First-principles data

formula	system	theory	remark	arithmetic mean of the H-Cu ICOHP over added H atoms bonded to 3 Cu [eV]	mean H-Cu bond order (ICOBI) for added H bonded to 3 Cu
H/Cu(110) with 16.7 H atoms nm⁻² adsorbed on the originally clean surface	surface area of 0.72 nm² per cell	r2SCAN+rVV10	a rebuilt layer, which a real surface needn't reach; from a provisional projection	-1.33	0.17